r²SCAN predicts that Li₃PSe₄ in No. 121 has an optical transition energy (median) of 6.636 eV.
HSE06 gives the point defect Va_{S}⁰ in Ni₃Cs₂S₄ in No. 69 (supercell size: 36 atoms) an average outward displacement of the defect's nearest neighbors of 0.030 Å and a maximum displacement of a host atom from its unrelaxed position of 0.214 Å.